## gaseous SiMe3I⁺, doublet, cation of: iodotrimethylsilane
ωB97X-D3(BJ) results
Si-C distance (center to ligand): 1.840 Å
Si-I distance: 2.639 Å
smallest C-Si-C angle: 116 degrees
largest C-Si-C angle: 117 degrees
smallest C-Si-I angle: 97 degrees
largest C-Si-I angle: 103 degrees

## first transition state in the aqueous cleavage of the Si-C bond of Si(OH)3-CH3 (a cluster model of a low-k organosilicate) by water (helped by NH3), 3 further explicit waters, etchant at 1 mol/L, associative path; at this point: Si-O forms and H transfer
B3LYP-D4/C-PCM results
Si-C distance (bond to the leaving group): 1.880 Å
magnitude of the imaginary frequency: 835 cm-1
Si-O distance (forming bond): 1.894 Å
angle between the forming bond and the bond to the leaving group: 92 degrees

## Si(OH)F$_{2}$-CH$_{2}$SiH$_{3}$ dissolved in water, before any attack on the bond shown by the dash
B3LYP-D4/C-PCM results
Si-C distance (bond to the leaving group): 1.821 Å

## aqueous Si(OH)3-CH3, before any attack on the bond shown by the dash
B3LYP-D4/C-PCM results
Si-C distance (bond to the leaving group): 1.842 Å

## the transition state of the gas-phase silylation Pt(CH2CHCH2)2 + Si2H6 → Pt(CH2CHCH2)(SiH3) + SiH3CH2CHCH2, singlet path, step 1 of 2
ωB97X-D3(BJ) results
Si-C distance (bond that the reaction forms): 3.34 Å
Si-C Mayer bond order (bond that the reaction forms): 0.00

## the first transition state in the aqueous cleavage of the Si-C bond of Si(OH)3-CH2SiH3 (a cluster model of SiC or SiCO) by F⁻, 6 further explicit waters, etchant at 1 mol/L, associative path; at this point: Si-F forms
B3LYP-D4/C-PCM results
Si-C distance (bond to the leaving group): 1.861 Å
magnitude of the imaginary frequency: 155 cm-1
Si-F distance (forming bond): 2.227 Å
angle between the forming bond and the bond to the leaving group: 85 degrees

## intermediate in the aqueous cleavage of the Si-C bond of Si(OSiH3)2(OH)-CH3 (a cluster model of a low-k organosilicate) by OH⁻, 3 further explicit waters, etchant at 1 mol/L, associative path; at this point: adduct
B3LYP-D4/C-PCM results
Si-C distance (bond to the leaving group): 1.879 Å

## first intermediate in the aqueous cleavage of the Si-C bond of Si(OH)3-CH2SiH3 (a cluster model of SiC or SiCO) by HF with H3O⁺, 3 further explicit waters, etchant at 1 mol/L, its parts already together, dissociative path; at this point: with the bond whole
B3LYP-D4/C-PCM results
Si-C distance (bond to the leaving group): 2.027 Å

## gaseous SiMe2(SiH3)⁻, singlet, anion of: dimethyl(silyl)silicon
ωB97X-D3(BJ) results
Si-C distance (center to ligand): 1.952 Å
Si-Si distance: 2.356 Å
C-Si-C angle (at the central atom): 98 degrees
C-Si-Si angle (at the central atom): 96 degrees

## gaseous SiMe(NH2), name: amido(methyl)silicon
ωB97X-D3(BJ) results
Si-C distance: 1.904 Å
Si-N distance: 1.711 Å
C-Si-N angle: 99 degrees

## the transition state of the gas-phase silylation Ir(CH2CHCH2)(CO)3 + Si2H6 → Ir(SiH3)(CO)3 + SiH3CH2CHCH2, singlet path, step 2 of 2
ωB97X-D3(BJ) results
Si-C distance (bond that the reaction forms): 2.11 Å
Si-C Mayer bond order (bond that the reaction forms): 0.76

## reactant complex of the gas-phase ligand exchange Si(CH3)3(N(CH3)2) + BH3 → SiH(CH3)2(N(CH3)2) + BH2CH3, singlet
ωB97X-D3(BJ) results
Si-C distance (bond that the reaction breaks): 1.86 Å
Si-C Mayer bond order (bond that the reaction breaks): 1.20
B-H distance (bond that the reaction breaks): 1.22 Å
B-H Mayer bond order (bond that the reaction breaks): 0.94
Si-H distance (bond that the reaction forms): 2.87 Å
Si-H Mayer bond order (bond that the reaction forms): 0.00

## product complex of the gas-phase silylation Mo(CH2CHCH2)Cp(CO)2 + Si2H6 → Mo(SiH3)Cp(CO)2 + SiH3CH2CHCH2, singlet
ωB97X-D3(BJ) results
Si-C distance (bond that the reaction forms): 1.88 Å
Si-C Mayer bond order (bond that the reaction forms): 1.05

## gaseous Si(tBu)(NMe2)3
PBE0-D3(BJ) results
Si-C distance (centre to ligand): 1.918 Å
Si-N distance (centre to ligand): 1.727 Å
intrinsic atomic orbital charge on the central Si: 1.39 e
Bader charge on the central Si: 3.06 e

## gaseous Si(nPr)Cl2, name: dichloro(propyl)silicon
ωB97X-D3(BJ) results
Si-C distance (center to ligand): 1.869 Å
Si-Cl distance (center to ligand): 2.058 Å
C-Si-Cl angle: 109 degrees
Cl-Si-Cl angle: 108 degrees

## the transition state of the gas-phase ligand exchange Ru(C2H5)Cp(CO)2 + SiH3N(CH3)2 → Ru(N(CH3)2)Cp(CO)2 + SiH3CH2CH3, singlet path
ωB97X-D3(BJ) results
Si-C distance (forming bond): 2.16 Å
Si-C Mayer bond order (forming bond): 0.62